Within r²SCAN+rVV10, a free-standing ZrO2 slab (parent phase: polar orthorhombic Pca21, orientation: (011), cation layers: 8) (c as the polar axis, O exchanged for F on the negative surface and F⁻ adsorbed on the positive surface, 1 of each per 1×2 cell of area 76 Å²) (remark: not checked against measurements) is found to have an energy of the crystal that it was cut from relative to the bulk monoclinic (P21/c) phase of 34.8 meV per cation.
Within r²SCAN on r²SCAN+rVV10 geometries, a freestanding Hf0.5Zr0.5O2 membrane with (110) faces and 6 cation layers, derived from the tetragonal P42/nmc polymorph (indexed on a 3.6 × 3.6 × 5.2 Å cell, Hf and Zr in alternate planes, 2×1 cell, bare, held to its symmetry) (remark: not checked against measurements) is found to have an energy of the crystal that it was cut from relative to the bulk monoclinic (P21/c) phase of 114.1 meV per cation.
a free-standing (111) film of 5 cation layers cut from cubic (Fm-3m) HfO2 (with 2 H2O taken up on each face per 44 Å² cell) was studied in r²SCAN on r²SCAN+rVV10 geometries (remark: not checked against measurements), where its energy of the crystal that it was cut from relative to the bulk monoclinic (P21/c) phase equals 233.2 meV per cation.